We ran r2SCAN+rVV10 on a rearranged form of fluorinated monoclinic HfO2(-111), with F, after adsorbing 6.1 HF per nm² (1.31 nm² cell) (remark: a rebuilt layer, which a real surface needn't reach) and found that its mean Bader charge of added F bonded to 1 Hf is -0.72 e and its mean F-Hf bond distance for added F coordinated to 1 Hf is 1.934 Å.
We ran PBEsol on HSE06 geometries on Ta on the Ga site (TaGa) in cubic gallium(III) arsenide (charge +1, spin 1/2, about D2d symmetry, nucleus: Ta with 4 As at 2.50 Å, part of the defect and with the most spin) (remark: transition-metal guests' couplings missed their lab check; the orbital term is left out, and may be large; the isotropic part lacks core polarization) and found that its dipolar hyperfine coupling constant of ¹⁸¹Ta (T in A∥ = a_iso + 2T) is -47.4 MHz.
When an In atom (bonded to 5 O; to 6 O without the defect; 2.85 Å from the defect) at interstitial H (charge +1; as a hydroxyl; nearest metals Ga at 2.5 Å, In at 2.7 Å, In at 2.9 Å, Zn at 3.1 Å and Ga at 3.1 Å) in amorphous mixed oxide of indium, gallium and zinc in the atomic proportions 2:3:1 is calculated with r²SCAN (remark: not checked against measurements; a learned potential made the glass; without the cell's charged background, about 0.2 eV higher per unit of positive charge; with the core hole its sign may differ), the initial-state chemical shift of the In 1s binding energy from its mean in the defect-free film is 0.32 eV and the initial-state ΔBE(In 1s) vs. the same atom without the defect is 0.19 eV.
We ran r²SCAN on Ta on the Al site (TaAl) in rhombohedral lanthanum aluminum oxide (remark: the spin is unsure) and found that its unpaired-electron count n_unp at a net charge of +2 is 0.0 and its unpaired-electron count n_unp at a net charge of +1 is 1.
When the etch step (*O)Si(OH)3 + H2O(g) + H2O(g) → *OH + H2O(g) + Si(OH)4(g) (H2O breaking the last Si-O back bond, with a second H2O as the proton's relay; once the site has reacted with 1 H2O) on geminal-silanol-terminated α-quartz SiO2(0001) (9.7 OH nm⁻²) (simulation cell of 1.44 nm²) is calculated with HSE06-D3(BJ)//r2SCAN+rVV10 with a CCSD(T) cluster correction (remark: not checked against measurements), the E_coads (both molecules before reaction, negative when bound) is -1.21 eV.
When InGaZnO4:W (R3m) at a doping concentration of 7.7×10²⁰ cm⁻³ (6.25% of Ga replaced) (Ga, Zn in separate layers, ordered array of neutral dopants, undoped-host r2SCAN cell, site point group 3m, SOC off) is calculated with r²SCAN (remark: not checked against measurements; another form is close in energy, and other methods may prefer it), the magnetic moment per dopant atom is 2.02 Bohr magnetons, the local spin moment m_W is 1.50 Bohr magnetons and the magnetic moment μ_NN on the neighbors of W is 0.17 Bohr magnetons.
We ran LAK on r2SCAN geometries on a Ga atom (bonded to 4 O; to 5 O without the defect; 2.33 Å from the defect) at an O vacancy (charge +2; the missing O was bonded to 2 In and 2 Ga; nearest metals Ga at 2.3 Å, Ga at 2.3 Å, In at 2.4 Å, In at 2.4 Å and In at 3.6 Å) in In-Ga-O in the amorphous phase (In:Ga at. ratio 2:1) (remark: such values missed their lab check; a learned potential made the glass) and found that its C_Q(⁷¹Ga) is 19.5 MHz.
We ran r2SCAN+rVV10 on the band of the twist of NH2 bonded to Al and Hf (mixed with the bend of NH bonded to three Al; one mode per cell) at the reacting site after the step N-H* + N-Hf(NH2)3* → (N)2Hf(NH2)2* + NH3 (earlier: HfCl4 binds at N-H and loses Cl as HCl, then NH3 replaces the grafted group's Cl with NH2, releasing HCl (three times)) on AlN(10-10) surface with each top-layer Al capped by one NH2 and each top-layer N by one H (in-plane cell area of 0.9 nm²) (remark: the product may have lower forms) and found that its harmonic frequency is 984 1/cm and its harmonic band position after H → D exchange is 712 1/cm.